Calculated properties

1. t-ZrO2 (101) slab in vacuum (P42/nmc, 6 cation layers), indexed on a 3.6 × 3.6 × 5.2 Å cell, 1×2 cell, bare, doped with 2 Al for Zr and 1 O vacancy per 91 Å² cell, dopants in the middle layers: r2SCAN on r2SCAN+rVV10 geometries (remark: not checked against measurements) dopant solution energy with corundum Al2O3 and monoclinic ZrO2 as reservoirs 0.964 eV per Al, doping-induced change in vacuum-level offset (absolute value) 0.26 eV